Computed values

Calculations on a neutral selenium self-interstitial in Cd₃Se₂Te in #119 (30-atom supercell, referenced to the pure elements) with HSE06 yield a formation energy of 1.24 eV.
Calculations on a neutral selenium vacancy (site 2 of 4) in a sheet of ordered Hf₀.₇₅Ti₀.₂₅Se₂ (36-atom supercell, referenced to the pure elements) with r2SCAN yield a formation energy of 2.33 eV.